{"formula": "Zr8ZnCd3O2", "sg": "P1", "xc": "vdW-DF-cx", "remark": "doubtful: it includes the strain energy of another functional's geometry", "E_mix (ref. Zr4Zn2O and Zr4Cd2O, both C2/m) [meV/atom]": 13.66}
{"formula": "Zr8Zn3CdO2", "sg": "P1", "xc": "vdW-DF-cx", "remark": "doubtful: it includes the strain energy of another functional's geometry", "E_mix (ref. Zr4Zn2O and Zr4Cd2O, both C2/m) [meV/atom]": 13.86}